DFT results

Crystal, Space group, System, Method, Remark, Surface energy per unit area [J/m^2]
defect chalcopyrite cadmium gallium telluride, I-4, (103) facet, r²SCAN+rVV10, -, 0.51
CaNi2Ge2, I4/mmm, "(102) facet, no spin", r2SCAN meta-GGA, -, 1.19
YGG (YGG), -, (100) facet, r2SCAN meta-GGA, may be polar, 1.70
CoInGe, Pnma, (201) surface, r2SCAN meta-GGA, -, 0.87
Ta5Ge3, I4/mcm, (114) facet, r2SCAN meta-GGA, -, 2.25
Ag6VF12, R-3, (11-20) facet, r2SCAN meta-GGA, -, 0.28
Y2FeRh3, P63/mmc, (11-22) surface, r2SCAN meta-GGA, -, 1.71
Ti4Cr2Ge5, Ibam, "(110) surface, no spin", DFT (PBEsol), -, 1.70
Mn2CoPb, Imm2, (112) facet, r2SCAN meta-GGA, -, 0.71
Bi3SbO7, P-1, (110) facet, r²SCAN+rVV10, may be polar, 0.91
half-Heusler zirconium nickel stannide, F-43m, "(100) facet, no spin", r2SCAN meta-GGA, -, 1.97
In2AlAsS3, Cm, (20-1) facet, r²SCAN+rVV10, perhaps lowered by a distortion, 0.57
TiMoC2, R-3m, (10-14) facet, r2SCAN meta-GGA, -, 1.43
NiPdSi2, Pmc21, "(120) facet, no spin", r2SCAN meta-GGA, -, 1.53
LaCu2GaGe, P4/nmm, (112) surface, r2SCAN meta-GGA, -, 1.20
Th4NiGe8, Pmm2, "(100) surface, no spin", r2SCAN meta-GGA, -, 1.06
wurtzite indium mononitride, -, (10-10) facet, r2SCAN meta-GGA, -, 1.45
Y4NiGe8, Pmm2, "(112) facet, no spin", r2SCAN meta-GGA, -, 1.01
hexagonal dinickel silicide, -, "(11-20) facet, no spin", r2SCAN meta-GGA, -, 1.83
TiTa5C3, C2/m, (20-1) facet, r2SCAN meta-GGA, -, 3.04
chalcopyrite cadmium germanium diphosphide, -, (103) facet, r2SCAN meta-GGA, -, 0.78
O-Ti2NbAl, -, (221) facet, r2SCAN meta-GGA, -, 2.13
KCuHfS3, Cmcm, (001) facet, r2SCAN meta-GGA, -, 0.53
LaNb7O12, P21/c, (011) facet, r2SCAN meta-GGA, -, 1.29
Mn2Co3Si, P63/mmc, (11-23) facet, r2SCAN meta-GGA, -, 2.27
marcasite-type osmium diphosphide, -, (001) facet, r2SCAN meta-GGA, -, 2.06
BaP8, P-1, (111) facet, r2SCAN meta-GGA, -, 0.56
Cs2Li3GaO4, Ibam, (001) facet, r2SCAN meta-GGA, may be polar, 1.48
Cr5Ga, P-3m1, (10-14) surface, r2SCAN meta-GGA, -, 2.42
Fe4AlSi3, R3, (11-20) facet, r2SCAN meta-GGA, -, 2.12
Hg2Cd3SeS4, Imm2, (010) surface, r2SCAN meta-GGA, -, 0.32
Zr2CoCuSn2, P3m1, (01-13) facet, r2SCAN meta-GGA, -, 1.68